Bi1 Cd1 K1 (space group P4/nmm, #129) / DFT-PBEsol / formation enthalpy -0.32 eV atom⁻¹
perovskite RbMnF3 (space group Pm-3m) / DFT-PBE (remark: doubtful: it includes the strain energy of another functional's geometry) / formation enthalpy -2.58 eV atom⁻¹
Ga1 Gd1 Mg1 (space group P6̄2m, #189) / SevenNet-0 (machine-learned potential) / formation enthalpy -0.50 eV atom⁻¹
Ba1 Hf2 O6 Sr1 (space group P4/mmm, #123) / DFT-r2SCAN (remark: doubtful: it includes the strain energy of another functional's geometry) / formation enthalpy -3.72 eV atom⁻¹
Bi4 Ca1 Hg4 Sr1 (space group P2/m, #10) / DFT-PBEsol / formation enthalpy -0.39 eV atom⁻¹
ordered ZnS₀.₅Se₀.₅ (space group R3m, #160) / DFT-PBE / formation enthalpy -0.74 eV atom⁻¹
YAlO3 (space group I4/mcm) / TPSS / formation enthalpy -3.42 eV atom⁻¹; vs lab value: YAlO3 (perovskite, Pnma): formation enthalpy -1813.4 kJ/mol (298 K)
DyNi4Sn (space group P6/mmm) / DFT-PBE / formation enthalpy -0.36 eV atom⁻¹